| compound | symmetry | functional | ionization energy [eV] |
|---|---|---|---|
| NaAlC$_{2}$N$_{4}$(011) slab | Pnnm, #58 | r²SCAN | 6.17 |